First-principles data

Task: estimate the r2SCAN molecular dynamics result for the recoil ejection of Cl from the surface of initially bare Al(111), then modified (added Cl: 14.5 per nm²) (kick along the outward normal to the Cl atom, which has 1 Cl-Al bond to the surface and is outermost, 0.83 nm² cell at 0 K) (remark: this method missed its lab check on differences between elements' cohesive energies).
Answer: threshold recoil energy (at which the Cl leaves as Cl3Al) 4.14 eV

Q: What does RPBE//rev-vdW-DF2 give for the elementary step N$_{2}$H$_{4}$* → NH$_{2}$NH* + H* on CO-covered Ir(111) with 7.8 preadsorbed CO per nm² (lateral cell area: 1.03 nm²) (remark: the layer rearranges into a higher form than its reference, and a lower one may exist)?
A: The activation barrier from the adsorbed reactant is 0.82 eV, the reverse activation barrier from the separately adsorbed products is 0.83 eV and the energy of the transition state less that on the clean surface, both relative to the gas is 0.82 eV.